Formula  Symmetry  Functional  Remark  net magnetization [Bohr magnetons per atom]
Mn₁₅Si₂₆  I-42d  PBE0  in its own antiferromagnetic order  0.00
LaVI5O16  P21/c  PBE0  -  0.04
cubic spinel CdCr₂O₄  -  HSEsol  in its own antiferromagnetic order  0.00
rhombohedral TiF₃  R-3c  vdW-DF3-opt2  -  0.25